[MACE-MPA-0 (machine-learned potential)] hexagonal intermetallic HfAuZn4 [#191], uniaxial strain ∥ [0001]: -2.4%: ΔE vs. the undeformed cell = 3.586 meV atom⁻¹, uniaxial stress σ (positive in tension) = -3.042 GPa
[SevenNet-l3i5 (machine-learned potential)] RhCo4Ga5 [P4/mmm], +0.5% uniaxial strain along [001]: ΔE vs. the undeformed cell = 0.073 meV atom⁻¹, uniaxial stress σ (positive in tension) = 0.378 GPa
[GFN1-xTB (tight binding)] B1 indium monophosphide, uniaxial [110] strain of +2.4%, laterally clamped: ΔE vs. the undeformed cell = 5.270 meV atom⁻¹, uniaxial stress σ (positive in tension) = 3.447 GPa
[MACE-MPA-0 (machine-learned potential)] tetragonal intermetallic Cr8Co [#139], ε_biax = +4.5% in the (001) plane, all other strains zero: ΔE vs. the undeformed cell = 62.17 meV atom⁻¹, average in-plane stress (tensile positive) = 17.58 GPa
[GGA-PBEsol] trigonal Sn2GeSeTe2 [#156], (0001)-plane biaxial strain: -1%: ΔE vs. the undeformed cell = 1.422 meV atom⁻¹, average in-plane stress (tensile positive) = -0.790 GPa
[PET-OMat-S (machine-learned potential)] monoclinic SnSi4Ge4C [#8], (100)-plane biaxial strain: +2.25%: ΔE vs. the undeformed cell = 9.835 meV atom⁻¹, average in-plane stress (tensile positive) = 3.351 GPa
[rev-vdW-DF2] monoclinic RuO4 (ruthenium tetraoxide) [#15], ε_biax = +2% in the (001) plane, all other strains zero: ΔE vs. the undeformed cell = 0.105 meV atom⁻¹, average in-plane stress (tensile positive) = 0.478 GPa
[r²SCAN] SrB2PbO6 [R-3], +3% biaxial strain in the (0001) plane, other dimensions held: ΔE vs. the undeformed cell = 18.09 meV atom⁻¹, average in-plane stress (tensile positive) = 7.525 GPa
[GGA-PBEsol] orthorhombic ordered Zr0.5Ti2.5S4 [#65], uniaxial strain ∥ [001]: -3% (remark: doubtful): ΔE vs. the undeformed cell = 6.997 meV atom⁻¹
[r²SCAN+rVV10] Sn2Te3 [R-3m], +3.6% biaxial strain in the (0001) plane, other dimensions held (remark: doubtful): ΔE vs. the undeformed cell = 20.80 meV atom⁻¹
[PET-OMat-S (machine-learned potential)] cubic Ti3GaC (titanium gallium carbide) [#221], (001)-plane biaxial strain: -1.5%: ΔE vs. the undeformed cell = 7.033 meV atom⁻¹, average in-plane stress (tensile positive) = -5.330 GPa
[SevenNet-0 (machine-learned potential)] MnFeCo2Ni [Fmm2], -2.4% biaxial strain in the (001) plane (remark: doubtful: it relaxed to a cell whose proportions differ from the given one's by over 8%): ΔE vs. the undeformed cell = 28.32 meV atom⁻¹, average in-plane stress (tensile positive) = -18.59 GPa
[GGA-PBEsol] trigonal BaSn2Te3 (barium tin telluride) [#164], uniaxial strain ∥ [0001]: -1.2%: ΔE vs. the undeformed cell = 0.620 meV atom⁻¹, uniaxial stress σ (positive in tension) = -0.446 GPa
[MACE-MPA-0 (machine-learned potential)] In5AlP5Sb [Pmm2], +1% uniaxial strain along [100]: ΔE vs. the undeformed cell = 0.610 meV atom⁻¹, uniaxial stress σ (positive in tension) = 0.725 GPa
[PET-OMAD-S (machine-learned potential)] ScNb3C2P2 [P3m1], +1% uniaxial strain along [1-100]: ΔE vs. the undeformed cell = 1.023 meV atom⁻¹, uniaxial stress σ (positive in tension) = 2.444 GPa
[PET-MAD-S 1.6+D3(BJ) (machine-learned potential)] monoclinic Zn3Hg3Se4Te2 [#8], (100)-plane biaxial strain: +1.6%: ΔE vs. the undeformed cell = 2.812 meV atom⁻¹, average in-plane stress (tensile positive) = 1.040 GPa
[PET-MAD-S 1.6 (machine-learned potential)] cubic Rb2AgLaCl6 (rubidium silver lanthanum chloride) [#225], (110)-plane biaxial strain: -0.75%: ΔE vs. the undeformed cell = 0.301 meV atom⁻¹, average in-plane stress (tensile positive) = -0.214 GPa
[r²SCAN] AgTeS2 [Pmn21], +2% biaxial strain in the (010) plane, other dimensions held: ΔE vs. the undeformed cell = 3.213 meV atom⁻¹, average in-plane stress (tensile positive) = 0.979 GPa
[PET-OMat-S (machine-learned potential)] cubic Tl2SnCl6 (thallium hexachlorostannate) [#225], (001)-plane biaxial strain: -1.5%: ΔE vs. the undeformed cell = 0.753 meV atom⁻¹, average in-plane stress (tensile positive) = -0.280 GPa
[PET-OMat-S (machine-learned potential)] hexagonal CdCaPH [#186], (0001)-plane biaxial strain: +2%: ΔE vs. the undeformed cell = 4.784 meV atom⁻¹, average in-plane stress (tensile positive) = 1.940 GPa
[PET-OMat-S (machine-learned potential)] LuNiO3 [Pnma], +4.5% shear strain between [010] and [100]: ΔE vs. the undeformed cell = 6.421 meV atom⁻¹, shear stress τ = 4.315 GPa
[CHGNet 0.3.0+D3(BJ) (machine-learned potential)] RbSc5Te4Se4 [Cm], +1.2% biaxial strain in the (001) plane: ΔE vs. the undeformed cell = 0.860 meV atom⁻¹, average in-plane stress (tensile positive) = 0.407 GPa
[HISS] Zn8AlGa [C2/m], -1.5% biaxial strain in the (001) plane, other dimensions held (remark: doubtful): ΔE vs. the undeformed cell = 4.129 meV atom⁻¹
[SG4] AgZnNbO4 [I-4], +1.5% biaxial strain in the (001) plane, other dimensions held: ΔE vs. the undeformed cell = 1.833 meV atom⁻¹, average in-plane stress (tensile positive) = 1.508 GPa
[GGA-PBEsol] tetragonal intermetallic Au8In [#139], uniaxial [110] strain of -2.25%, laterally clamped: ΔE vs. the undeformed cell = 5.346 meV atom⁻¹, uniaxial stress σ (positive in tension) = -4.323 GPa
[PET-OMAD-S (machine-learned potential)] La2Al2Pb3Ge [P3m1], +1.6% uniaxial strain along [11-20]: ΔE vs. the undeformed cell = 0.373 meV atom⁻¹, uniaxial stress σ (positive in tension) = 0.331 GPa
[SevenNet-0 (machine-learned potential)] orthorhombic V4CdO10 (vanadium cadmium oxide) [#38], uniaxial [001] strain of +1.5%, laterally clamped: ΔE vs. the undeformed cell = 0.523 meV atom⁻¹, uniaxial stress σ (positive in tension) = 0.711 GPa
[LDA] trigonal MgPb3Sn2Se6 (magnesium lead tin selenide) [#156], uniaxial strain ∥ [11-20]: +1%: ΔE vs. the undeformed cell = 0.562 meV atom⁻¹, uniaxial stress σ (positive in tension) = 0.676 GPa
[r²SCAN] orthorhombic intermetallic FeRu3Al12 [#38], (001)-plane biaxial strain: -0.75%: ΔE vs. the undeformed cell = 1.499 meV atom⁻¹, average in-plane stress (tensile positive) = -1.872 GPa
[GGA-PBEsol] tetragonal Al2HgPo4 [#82], (001)-plane biaxial strain: +1%: ΔE vs. the undeformed cell = 0.599 meV atom⁻¹, average in-plane stress (tensile positive) = 0.289 GPa
[MACE-MPA-0 (machine-learned potential)] tetragonal intermetallic CaZn3In [#107], (100)-plane biaxial strain: +1%: ΔE vs. the undeformed cell = 1.018 meV atom⁻¹, average in-plane stress (tensile positive) = 0.752 GPa
[r²SCAN] orthorhombic SrSn2Se3 (strontium tin selenide) [#71], uniaxial strain ∥ [010]: -2.4%: ΔE vs. the undeformed cell = 7.095 meV atom⁻¹, uniaxial stress σ (positive in tension) = -3.388 GPa